We ran r2SCAN on HSE06 geometries on C on the O site next to Nb on the Zr site (CO–NbZr) in baddeleyite (zirconium dioxide) (charge -2, spin 1/2, on the O site with 4 Zr at a mean 2.21 Å, about C1 symmetry, nucleus: Nb with 1 C at 2.02 Å and 6 O at 2.10 to 2.33 Å, part of the defect and with the most spin) and found that its spin density integrated over the atom's Voronoi cell is 0.668 electrons.